Simulation summary

regular Si-O bond near the interface of Si4O5N2 on Si(001), 0.7 Å into the Si from interface 1, total charge 0, reaction: Si-O + HF → Si-F + H-O by RPBE (remark: one path at one site in one model; not checked against measurements) -> energy of the initial state relative to the neutral site alone and HF in the gas 1.02 eV, energy of the transition state relative to the neutral site alone and HF in the gas 1.42 eV, energy of the final state relative to the neutral site alone and HF in the gas 0.13 eV
regular Ge-O bond near the interface of GeO2 on Ge(001), 1.4 Å into the amorphous GeO2 from interface 1, total charge 0, reaction: Ge-O + HF → Ge-F + H-O by DFT-HSE06 (remark: one path at one site in one model; may include a change elsewhere in the stack; the reactants have a lower arrangement; not checked against measurements) -> energy of the initial state relative to the neutral site alone and HF in the gas -0.08 eV
near-interface regular Si-Si bond in SiO2 on Si(001), 0.2 Å into the amorphous SiO2 from interface 2, total charge 0, reaction: Si-Si + HF → Si-F + H-Si by RPBE (remark: one path at one site in one model; not checked against measurements) -> energy of the initial state relative to the neutral site alone and HF in the gas 1.63 eV, energy of the transition state relative to the neutral site alone and HF in the gas 2.41 eV, energy of the final state relative to the neutral site alone and HF in the gas 0.51 eV
missing O atom near the interface of amorphous SiO2 with amorphous InGaZnO4, atomistic model 2, 1.8 Å into the amorphous SiO2 from interface 1, total charge 0, reaction: Si-Si + HF → Si-F + H-Si by RPBE (remark: one path at one site in one model; may include a change elsewhere in the stack; the reactants have a lower arrangement; not checked against measurements) -> energy of the initial state relative to the neutral site alone and HF in the gas 0.26 eV
a regular In-O bond near the interface of amorphous Al2O3 on amorphous InGaZnO4, 2.0 Å into the amorphous InGaZnO4 from interface 1, total charge 0, reaction: among the atoms of In-O + HF, a step that breaks In-O, In-O, In-O, In-O, Zn-O, O-Al and O-H and forms In-O, In-O, In-F, In-O, O-Al, O-Al and O-H by DFT-r2SCAN (remark: one path at one site in one model; not checked against measurements) -> energy of the initial state relative to the neutral site alone and HF in the gas -0.97 eV, energy of the final state relative to the neutral site alone and HF in the gas -1.51 eV
O vacancy near the SiO2/strained-Si0.75Ge0.25(001) interface, strain set by Si, 0.9 Å into the Si0.75Ge0.25 from interface 1, total charge 0, reaction: Si-Si + HF → Si-F + H-Si by RPBE (remark: one path at one site in one model; the reactants have a lower arrangement; not checked against measurements) -> energy of the initial state relative to the neutral site alone and HF in the gas 0.47 eV
regular Hf-O bond near the a-HfO2/a-InGa3Zn2O8 interface, 3.0 Å into the amorphous HfO2 from interface 1, total charge 0, reaction: among the atoms of Hf-O + HF, a step that breaks O-Hf, O-H, O-Hf, O-Hf, Hf-O, Hf-O and Hf-F and forms Zn-O, O-Hf, O-Hf, O-Hf, O-Hf, O-Hf, O-H, Hf-F, Hf-O, Hf-F and Hf-O by HISS (remark: one path at one site in one model; may include a change elsewhere in the stack; not checked against measurements) -> energy of the initial state relative to the neutral site alone and HF in the gas -0.73 eV, energy of the final state relative to the neutral site alone and HF in the gas -0.68 eV
regular Si-O bond near the interface of HfO2/SiO2 on Si0.75Ge0.25(001) strained to Si, 0.5 Å into the amorphous SiO2 from interface 1, the upper (001) face of Si0.75Ge0.25 against SiO2, total charge 0, reaction: Si-O + HF → Si-F + H-O by RPBE (remark: one path at one site in one model; not checked against measurements) -> energy of the initial state relative to the neutral site alone and HF in the gas 0.26 eV, energy of the transition state relative to the neutral site alone and HF in the gas 1.26 eV, energy of the final state relative to the neutral site alone and HF in the gas 0.85 eV
an O vacancy near the interface of SiO2 on the polar faces of 4H-SiC, 5.2 Å into the amorphous SiO2 from interface 1, the Si face, (0001), of 4H-SiC against SiO2, total charge 0, reaction: Si-Si + HF → Si-F + H-Si by DFT-r2SCAN (remark: one path at one site in one model; not checked against measurements) -> energy of the initial state relative to the neutral site alone and HF in the gas -0.26 eV, energy of the transition state relative to the neutral site alone and HF in the gas 1.19 eV, energy of the final state relative to the neutral site alone and HF in the gas -2.58 eV
regular In-O bond near the a-Al2O3/a-In3GaZn2O8 interface, 3.3 Å into the amorphous In3GaZn2O8 from interface 2, total charge 0, reaction: among the atoms of In-O + HF, a step that breaks Zn-O and O-H and forms Zn-O, Zn-O and O-H by RPBE (remark: one path at one site in one model; not checked against measurements) -> energy of the initial state relative to the neutral site alone and HF in the gas -0.05 eV, energy of the final state relative to the neutral site alone and HF in the gas -0.22 eV
V_O near the interfaces of a HfO2/SiO2 bilayer on Si(001), 0.3 Å into the Si from interface 1, the upper (001) face of Si against SiO2, total charge 0, reaction: Si-Si + HF → Si-F + H-Si by r2SCAN+rVV10 (remark: one path at one site in one model; not checked against measurements) -> energy of the initial state relative to the neutral site alone and HF in the gas -0.08 eV, energy of the transition state relative to the neutral site alone and HF in the gas 1.11 eV, energy of the final state relative to the neutral site alone and HF in the gas -0.55 eV
normal As-As bond close to the interface between Al2O3 and the As-terminated In0.5Ga0.5As(001) surface, 1.2 Å into the In0.5Ga0.5As from interface 1, the upper As-terminated (001) face of In0.5Ga0.5As against Al2O3, total charge 0, reaction: among the atoms of As-As + HF, a step that breaks As-As, Al-O and F-H and forms As-As, As-H, Al-F and Al-F by DFT-HSE06 (remark: one path at one site in one model; an end point may not be fully relaxed; not checked against measurements) -> energy of the initial state relative to the neutral site alone and HF in the gas -0.03 eV, energy of the final state relative to the neutral site alone and HF in the gas -1.52 eV